With r2SCAN, we obtain for a complex of an interstitial nitrogen atom and an interstitial nitrogen atom in 4H-SiC in P63mc, No. 186 (4H polytype, charge -2, Cs symmetry, local vibrational mode: the 2nd highest of 6 found about its light atoms, mainly a stretch of C-N) (remark: further local modes may be missing) a modal KE fraction on the other defect N of 0.52, a fractional contribution to the mode kinetic energy from a C neighbour 1.44 Å away from the N of the defect of 0.41 and an angle of the mode eigenvector to the crystallographic c axis at the second of the defect's two nitrogen atoms of 30 degrees.
With r2SCAN, we obtain for a complex of a silicon-on-gallium substitution and interstitial nitrogen in wurtzite GaN in P63mc, No. 186 (charge 0, Cs symmetry, local vibrational mode: the 10th highest of 11, in a phonon gap) a kinetic energy distribution (KED) fraction for the Si atom in the defect of 0.42, a fraction of the mode's kinetic energy on an N atom 1.79 Å from the defect's Si (larger fraction of 2 such atoms) of 0.11, a kinetic energy distribution (KED) fraction for the N atom in the defect of 0.08, a fractional contribution to the mode's kinetic energy from the smaller contributor of 2 nitrogen atoms 1.79 Å from the defect's silicon of 0.08, a modal KE fraction (N neighbour, 1.77 Å from defect Si) of 0.06 and a vibration angle of the defect's Si atom with respect to the c-axis of 85 degrees.
Calculations on a complex of a magnesium-on-gallium substitution and an interstitial hydrogen atom in β-Ga2O3 in C2/m, No. 12 (charge 0, at a 6-fold site of Ga, C1 symmetry, local vibrational mode: the highest of 2, mainly a stretch of O-H) with r2SCAN yield a kinetic energy distribution (KED) fraction for the H atom in the defect of 0.94 and a modal KE fraction (O neighbour, 0.98 Å from defect H) of 0.06.
Calculations on a complex of a silicon-on-gallium substitution and an interstitial hydrogen atom in CuAu-I ordered InGaAs2 (In and Ga in alternate (001) planes (the real alloy is mostly random), charge 0, Cs symmetry, local vibrational mode: the 2nd highest of 5, a bend or wag of H across its bond to Si) with r2SCAN yield a kinetic energy distribution (KED) fraction for the H atom in the defect of 0.99 and a vibration angle of the defect's H atom with respect to the c-axis of 90 degrees.
With r2SCAN, we obtain for interstitial H next to interstitial H in rutile TiO2 in P42/mnm (charge +2, C1 symmetry, local vibrational mode: the highest of 4, mainly a stretch of O-H) (remark: the perfect host has unstable modes in r2SCAN) a modal KE fraction on the other defect H of 0.94, a modal KE fraction (O neighbour, 0.98 Å from defect H) of 0.06 and an angle of the mode eigenvector to the crystallographic c axis at the second of the defect's two hydrogen atoms of 87 degrees.
With r2SCAN, we obtain for a complex of a lanthanum-on-aluminum substitution and an interstitial hydrogen atom in corundum (Al2O3) (charge +1, C1 symmetry, local vibrational mode: the 2nd highest of 2, a bend or wag of H across its bond to O) a kinetic energy distribution (KED) fraction for the H atom in the defect of 0.93 and a vibration angle of the defect's H atom with respect to the c-axis of 52 degrees.
Calculations on a complex of a tantalum-on-hafnium substitution and an interstitial hydrogen atom in HfZrO4 in Pc, No. 7 (polar orthorhombic phase, Hf and Zr in alternate (001) planes, charge 0, C1 symmetry, local vibrational mode: the 3rd highest of 3) with r2SCAN yield a kinetic energy distribution (KED) fraction for the H atom in the defect of 0.94 and a modal KE fraction (O neighbour, 2.21 Å from defect H) of 0.02.
With r2SCAN, we obtain for an interstitial boron atom in zinc-blende SiGe in F-43m, No. 216 (an ordered alloy, charge +1, C3v symmetry, local vibrational mode: the 3rd highest of 3 found about its light atoms, mostly of atoms other than the defect's B, 2-fold degenerate, in a phonon gap) (remark: the structure may be metastable in r2SCAN; further local modes may be missing) a largest single-atom fractional contribution to the mode kinetic energy among the 3 Ge neighbors 2.34 Å away from the B of the defect of 0.03, a 2nd highest kinetic energy distribution (KED) fraction among the 3 germanium atoms 2.34 Å from the defect's boron of 0.02 and a kinetic energy fraction of the mode localised on the 3rd largest contributor of the 3 Ge neighbours at 2.34 Å from the defect B of 0.02.
With r2SCAN, we obtain for B on Mg's site next to Ti on Mg's site in MgO in Fm-3m (charge +2, C1 but nearly Cs symmetry, local vibrational mode: the 2nd highest of 4) a kinetic energy distribution (KED) fraction for the B atom in the defect of 0.74, a fraction of the mode's kinetic energy on an O atom 1.41 Å from the defect's B (largest fraction among 3 such atoms) of 0.14, a kinetic energy distribution (KED) fraction for the 2nd most contributing of 3 O atoms located 1.41 Å from the defect B of 0.06, a kinetic energy distribution (KED) fraction for the 3rd most contributing of 3 O atoms located 1.41 Å from the defect B of 0.03 and a displacement angle θ relative to ⟨111⟩ (defect B) of 20 degrees.
With r2SCAN, we obtain for interstitial N in wurtzite ZnO in P63mc (charge +1, Cs symmetry, local vibrational mode: the 2nd highest of 2, mostly of atoms other than the defect's N, in a phonon gap) a modal KE fraction (O neighbour, 1.26 Å from defect N) of 0.76.
Calculations on an interstitial hydrogen atom in c-BN (charge +1, Cs symmetry, local vibrational mode: the highest of 2, mainly a stretch of N-H) with r2SCAN yield a kinetic energy distribution (KED) fraction for the H atom in the defect of 0.94, a modal KE fraction (N neighbour, 1.00 Å from defect H) of 0.06 and a displacement angle θ relative to ⟨110⟩ (defect H) of 16 degrees.
Calculations on a complex of a carbon-on-silicon substitution and a phosphorus-on-silicon substitution in low quartz (SiO2) (charge +1, C1 symmetry, local vibrational mode: the highest of 4) with r2SCAN yield a kinetic energy distribution (KED) fraction for the C atom in the defect of 0.67, a modal KE fraction (O neighbour, 1.27 Å from defect C) of 0.20, a modal KE fraction (O neighbour, 1.28 Å from defect C) of 0.08 and a vibration angle of the defect's C atom with respect to the c-axis of 53 degrees.
With r2SCAN, we obtain for a complex of a nitrogen-on-oxygen substitution and an indium vacancy in bixbyite In2O3 in Ia-3, No. 206 (charge +4, C1 symmetry, local vibrational mode: the 3rd highest of 6 found about its light atoms, mainly a stretch of O-N) (remark: further local modes may be missing) a modal KE fraction (O neighbour, 1.30 Å from defect N) of 0.41, a modal KE fraction (O neighbour, 1.24 Å from defect N) of 0.24, a modal KE fraction (O neighbour, 1.23 Å from defect N) of 0.24 and a kinetic energy distribution (KED) fraction for the N atom in the defect of 0.12.
With r2SCAN, we obtain for interstitial H next to interstitial H in zinc-blende GaAs in F-43m (charge 0, Cs but nearly D2d symmetry, local vibrational mode: the 4th highest of 4, mainly a rattling of the whole H2 molecule) a modal KE fraction on the other defect H of 0.49, a fractional contribution of one of the defect's two hydrogen atoms to the kinetic energy of the mode of 0.49 and a displacement angle θ relative to ⟨100⟩ (other H of the two in the defect) of 5 degrees.
With r2SCAN, we obtain for As on Si's site next to interstitial N in diamond cubic Si in Fd-3m (charge 0, Cs symmetry, local vibrational mode: the 3rd highest of 3) a fractional contribution to the mode kinetic energy from a Si neighbour 1.80 Å away from the N of the defect of 0.54, a fractional contribution to the mode kinetic energy from a Si neighbour 1.73 Å away from the N of the defect of 0.16, a kinetic energy distribution (KED) fraction for the N atom in the defect of 0.14 and a fractional contribution to the mode kinetic energy from a Si neighbour 1.71 Å away from the N of the defect of 0.06.
With r2SCAN, we obtain for a complex of an interstitial hydrogen atom and an interstitial hydrogen atom in diamond-cubic Ge in Fd-3m, No. 227 (at the measured lattice, charge 0, Cs symmetry, local vibrational mode: the 3rd highest of 4, mainly a rattling of the whole H2 molecule) (remark: the cell may be too small) a modal KE fraction on the other defect H of 0.59, a fractional contribution of one of the defect's two hydrogen atoms to the kinetic energy of the mode of 0.40 and a displacement angle θ relative to ⟨110⟩ (other H of the two in the defect) of 14 degrees.
With r2SCAN, we obtain for a complex of a boron-on-silicon substitution and a carbon-on-nitrogen substitution in β-Si3N4 (charge +2, C1 symmetry, local vibrational mode: the 2nd highest of 3) a kinetic energy distribution (KED) fraction for the B atom in the defect of 0.52, a modal KE fraction (N neighbour, 1.47 Å from defect B) of 0.21, a modal KE fraction (N neighbour, 1.48 Å from defect B) of 0.07, a modal KE fraction (N neighbour, 1.52 Å from defect B) of 0.03 and a vibration angle of the defect's B atom with respect to the c-axis of 69 degrees.
Calculations on a silicon-on-gallium substitution in InGaZnO4 in P2/m, No. 10 (Ga and Zn ordered in rows, charge +1, Cs symmetry, local vibrational mode: the 3rd highest of 4, mainly a stretch of O-Si) with r2SCAN yield a modal KE fraction (O neighbour, 1.68 Å from defect Si) of 0.64, a kinetic energy distribution (KED) fraction for the Si atom in the defect of 0.10, a fraction of the mode's kinetic energy on an O atom 1.66 Å from the defect's Si (larger fraction of 2 such atoms) of 0.09, a fractional contribution to the mode's kinetic energy from the smaller contributor of 2 oxygen atoms 1.66 Å from the defect's silicon of 0.09 and a modal KE fraction (O neighbour, 1.64 Å from defect Si) of 0.05.
With r2SCAN, we obtain for a complex of a nitrogen-on-oxygen substitution and an interstitial hydrogen atom in cubic Sc2O3 in Ia-3, No. 206 (charge 0, C1 symmetry, local vibrational mode: the 2nd highest of 2, a bend or wag of H across its bond to N) a kinetic energy distribution (KED) fraction for the H atom in the defect of 0.95 and a displacement angle θ relative to ⟨111⟩ (defect H) of 26 degrees.
Calculations on a complex of a nitrogen vacancy and an interstitial hydrogen atom in sinoite (Si2N2O) (charge -2, C1 symmetry, local vibrational mode: the only one, mainly a stretch of Si-H) with r2SCAN yield a kinetic energy distribution (KED) fraction for the H atom in the defect of 0.97.
With r2SCAN, we obtain for a complex of a carbon-on-oxygen substitution and a sulfur-on-oxygen substitution in monoclinic HfO2 (charge -2, at a 4-fold site of O and a 3-fold site of O, C1 symmetry, local vibrational mode: the only one) (remark: may lie within the host's longitudinal optical band) a kinetic energy distribution (KED) fraction for the C atom in the defect of 0.81.
With r2SCAN, we obtain for a complex of an oxygen-on-selenium substitution and a tungsten vacancy in 2H-WSe2 (2H polytype, at the measured lattice, charge 0, Cs symmetry, local vibrational mode: the 4th highest of 4, mostly of atoms other than the defect's O, in a phonon gap) (remark: the ground state's spin is unsure) a fractional contribution to the mode kinetic energy from a W neighbour 1.95 Å away from the O of the defect of 0.23, a fractional contribution to the mode kinetic energy from a W neighbour 1.96 Å away from the O of the defect of 0.23, a fraction of the mode's kinetic energy on a nearby Se atom (largest contribution among 3 such atoms) of 0.09, a fraction of the mode's kinetic energy on a nearby Se atom (2nd largest contribution among 3 such atoms) of 0.08 and a fractional contribution of a nearby selenium atom to the kinetic energy of the mode (3rd highest of 3 such contributions) of 0.06.
Calculations on a complex of a carbon-on-sulfur substitution and an interstitial hydrogen atom in 2H-WS2 (2H polytype, at the measured lattice, charge -1, C3v symmetry, local vibrational mode: the 4th highest of 4, 2-fold degenerate) with r2SCAN yield a kinetic energy distribution (KED) fraction for the C atom in the defect of 0.85 and a kinetic energy distribution (KED) fraction for the H atom in the defect of 0.11.
With r2SCAN, we obtain for interstitial H next to interstitial H in hexagonal La2O3 in P-3m1 (charge +2, at a 4-fold site of O, C1 but nearly Cs symmetry, local vibrational mode: the 5th highest of 6, shared by the defect's H and H) a fractional contribution of one of the defect's two hydrogen atoms to the kinetic energy of the mode of 0.80, a modal KE fraction on the other defect H of 0.17 and an angle between the c axis and the displacement of one of the two H atoms in the defect of 28 degrees.